Simulation summary

## thermal-mode ALD Ir on Ir(211) (precursor: Ir(2,4-pentanedionate)(CO)2, co-reactant: HCOOH), doses: 10 Pa for 2 s then 100 Pa for 10 s, with 5 s purges, acac: acetylacetonate
a mean-field microkinetic model on optB88-vdW//rev-vdW-DF2 (worse than guessing on published processes) results
remark: this model missed its lab check; every site acts as a step edge in the model; the precursor already loosens a ligand as it lands; the model has no sink for the precursor's carbon, so any that stays limits growth; self-limited growth, with solid C favoured; not yet steady
net Ir growth per cycle at 200 °C: 0.20 atoms/nm²